Computed values

ZnTe (F-43m) was studied in PBEsol, where its birefringence Δn (n_e − n_o) equals 0.000. Within r²SCAN, Ga substituting for W in 2H-WS2 (P63/mmc) (under +4.5% of biaxial strain in the (0001) plane, 1 in 8) (remark: doubtful: it includes the strain energy of another functional's geometry) is found to have a substitutional energy of 3.96 eV. An atomically thin sheet of HfZrSn2Se8 was studied in HSE06 (remark: doubtful: it includes the strain energy of another functional's geometry), where its ΔE_mix vs. isostructural 2D ZrSnSe4 and 2D HfSnSe4 equals 0.166 meV per atom. Ni_{Cu} in AgCuIn4 (I422) (1/4 substitution) was studied in PBEsol, where its lattice parameter a equals 6.711 Å, its length of lattice vector c equals 5.407 Å, its mean dopant-site bond length (CN = 10) equals 2.795 Å and its lattice volume change on a per-atom basis equals -0.827 %. Within PET-OMAD-S (machine-learned potential), Hf3ZrTi2C3N3 (P31m) is found to have a volume per atom of 11.2 A^3/atom. Within LDA, the (110) surface of cristobalite-like GeSe2 (I-42d) (10.2 Å thick film) is found to have a VBM depth below vacuum of 6.22 eV. Pt4NiPdSi3 (Pm) was studied in PET-OMat-S (machine-learned potential), where its formation energy equals -0.64 eV atom⁻¹. Within r²SCAN, B-Ta2O5 (C2/c) is found to have a harmonic mean of the directional hole effective masses of 3.723 mₑ.